{"formula": "AlSbSiO6", "sg": "P42nm", "xc": "r²SCAN, without spin-orbit coupling, over all directions", "mean electron effective mass [electron masses]": 0.43}